Ge5Si in P3m1, P substituting for Si, 1 in 4
functional: MACE-MPA-0+D3(BJ) (machine-learned potential)
energy of substitution: 0.0 eV

In4Ga2NSb5 in P3m1
functional: r²SCAN
near-Fermi-level density of states (DOS, window half-width ≈ 0.4 eV): 0.109 states/eV per atom

HfTiBN in R3m, rhombohedral, Se-on-B substitution, 14.3% Se
functional: DFT-LDA
near-Fermi-level density of states (DOS, window half-width ≈ 0.4 eV): 0.270 states/eV per atom

NiAs-type CrSb in P63/mmc, hexagonal, (10-10) face, 13.7 Å film
functional: GGA-PBEsol
E_surf: 1.2 J m⁻²